DFT results

CsKAs<sub>2</sub>F<sub>8</sub> (#5)
functional: B1WC
remark: doubtful: it includes the strain energy of another functional's geometry
alloy formation enthalpy from the C2 parent compounds CsAsF<sub>4</sub> and KAsF<sub>4</sub>: 1.263 meV atom⁻¹